DFT results

| crystal | space group | functional | result |
|---|---|---|---|
| Co3B | I-4 | r2SCAN meta-GGA | mean Co Bader volume 9.7 Å^3; mean B Bader volume 7.7 Å^3 |
| CsRb3K2I6 | C2/m | r2SCAN+rVV10 | mean Cs Bader volume 40.3 Å^3; mean Rb Bader volume 30.9 Å^3; mean K Bader volume 24.1 Å^3; mean I Bader volume 64.4 Å^3 |
| Sc3Al2B2 | Cmmm | r2SCAN meta-GGA | mean Sc Bader volume 11.2 Å^3; mean Al Bader volume 22.3 Å^3; mean B Bader volume 13.7 Å^3 |
| C3H9N3O3 | P-1 | r2SCAN+rVV10 | mean C Bader volume 7.9 Å^3; mean H Bader volume 4.8 Å^3; mean O Bader volume 15.6 Å^3; mean N Bader volume 13.1 Å^3 |
| Sr2Ag4BiSb3 | P-4m2 | r2SCAN+rVV10 | mean Sr Bader volume 21.1 Å^3; mean Ag Bader volume 23.3 Å^3; mean Bi Bader volume 31.0 Å^3; mean Sb Bader volume 32.0 Å^3 |
| Y3Mg3Cu2Au | P-62m | r2SCAN meta-GGA | mean Y Bader volume 18.3 Å^3; mean Mg Bader volume 8.5 Å^3; mean Cu Bader volume 35.9 Å^3; mean Au Bader volume 44.5 Å^3 |
| Mn15SnO24 | R-3 | r2SCAN+U | mean Mn Bader volume 8.6 Å^3; mean Sn Bader volume 9.7 Å^3; mean O Bader volume 12.3 Å^3 |
| ordered W0.75Mo0.25Te2 | P-6m2 | r2SCAN+rVV10 | mean W Bader volume 16.8 Å^3; mean Mo Bader volume 16.1 Å^3; mean Te Bader volume 30.2 Å^3 |
| C7H8N2 | I-4 | r2SCAN+rVV10 | mean C Bader volume 10.4 Å^3; mean H Bader volume 5.1 Å^3; mean N Bader volume 17.1 Å^3 |
| RbPaNpO6 | Imma | r2SCAN meta-GGA | mean Rb Bader volume 33.3 Å^3; mean Pa Bader volume 15.9 Å^3; mean Np Bader volume 14.1 Å^3; mean O Bader volume 17.9 Å^3 |
| Y3Pt | Pnma | r2SCAN meta-GGA | mean Y Bader volume 23.8 Å^3; mean Pt Bader volume 40.8 Å^3 |
| La3Ir2In4 | P-6 | r2SCAN meta-GGA | mean La Bader volume 22.8 Å^3; mean Ir Bader volume 27.4 Å^3; mean In Bader volume 25.4 Å^3 |
| Ti2Ru5GaB2 | P4/mbm | r2SCAN meta-GGA | mean Ti Bader volume 9.4 Å^3; mean Ru Bader volume 16.0 Å^3; mean Ga Bader volume 11.3 Å^3; mean B Bader volume 7.2 Å^3 |
| Pd7In | I4/mmm | r2SCAN meta-GGA | mean Pd Bader volume 15.6 Å^3; mean In Bader volume 14.1 Å^3 |
| LaSi10 | P63/mmc | r2SCAN meta-GGA | mean La Bader volume 21.0 Å^3; mean Si Bader volume 16.8 Å^3 |
| Sr2ScO3I | P4/nmm | r2SCAN+rVV10 | mean Sr Bader volume 17.4 Å^3; mean Sc Bader volume 8.7 Å^3; mean O Bader volume 15.5 Å^3; mean I Bader volume 45.5 Å^3 |
| Sr4Bi2O | I4mm | r2SCAN+rVV10 | mean Sr Bader volume 20.8 Å^3; mean Bi Bader volume 58.9 Å^3; mean O Bader volume 17.7 Å^3 |
| Sc6Zr2Ti | P42/mnm | r2SCAN meta-GGA | mean Sc Bader volume 17.1 Å^3; mean Zr Bader volume 42.2 Å^3; mean Ti Bader volume 25.7 Å^3 |
| CuMnInTe3 | Cm | r2SCAN+rVV10 | mean Cu Bader volume 17.2 Å^3; mean Mn Bader volume 17.2 Å^3; mean In Bader volume 24.4 Å^3; mean Te Bader volume 40.6 Å^3 |
| Zr3Ni2Ga4 | C2/m | r2SCAN meta-GGA | mean Zr Bader volume 15.1 Å^3; mean Ni Bader volume 14.9 Å^3; mean Ga Bader volume 18.5 Å^3 |
| Zr8MoSn2 | Immm | r2SCAN meta-GGA | mean Zr Bader volume 19.4 Å^3; mean Mo Bader volume 27.0 Å^3; mean Sn Bader volume 31.2 Å^3 |
| HoCoB5O10 | P21/c | r2SCAN+U | mean Ho Bader volume 12.7 Å^3; mean Co Bader volume 9.7 Å^3; mean B Bader volume 1.3 Å^3; mean O Bader volume 12.2 Å^3 |
| La5Pd5Ag2 | C2/m | r2SCAN meta-GGA | mean La Bader volume 23.2 Å^3; mean Pd Bader volume 27.0 Å^3; mean Ag Bader volume 23.5 Å^3 |
| CaSe2 | C2/c | r2SCAN+rVV10 | mean Ca Bader volume 14.0 Å^3; mean Se Bader volume 31.2 Å^3 |